DFT results

VCrS4 (I-4) (1 + 1 superlattice) was studied in TPSS, where its max. atomic spin moment m<sub>s</sub> equals 2.294 Bohr magnetons.
Within DFT (LDA), a 2D slab of ordered In<sub>0.5</sub>Ga<sub>0.5</sub>S<sub>0.5</sub>Se<sub>0.5</sub> (bilayer, 180° twist, S on top of Ga) (remark: doubtful) is found to have a CBM depth below vacuum of 4.44 eV.
Within PBE+D3(BJ), a 2D slab of GaCBr (bilayer, parallel stacking, Br over Ga) is found to have a work function Φ of 5.49 eV.
Hf2S2TeSe (P3m1) was studied in optB88-vdW, where its DOS within ~0.4 eV of E<sub>F</sub> equals 0.159 states/eV per atom.
AlGaPAs (Pmm2) (3 + 3 superlattice) was studied in DFT (PBEsol), where its average distance from Al to its 4 nearest neighbors equals 2.411 Å.
A sheet of ScBiSe2Te (two layers, parallel, Te over a deeper Se) was studied in PBE+D3(BJ) (remark: doubtful), where its valence band maximum below the vacuum level equals 6.18 eV.
Within WC, a 2D slab of molybdenum sulfide MoS<sub>2</sub> (parallel-stacked bilayer, S on top of S) is found to have a theoretical band gap of 1.53 eV.
A sheet of Al2SeS (two layers, parallel, Se over Al) was studied in BLYP+D3 (remark: doubtful), where its CBM depth below vacuum equals 3.50 eV.